Computed values

Within DFT-LDA, LaGa3 (C2/m) is found to have a density of states within about 0.2 eV of the Fermi energy of 0.227 states/eV per atom. Within GAM, As substituting for O (3-fold site) in orthorhombic CuGeO3 (Pmma) (1 in 18) (remark: not the ground state) is found to have a theoretical energy separation between the highest filled and lowest empty states of 0.000 eV.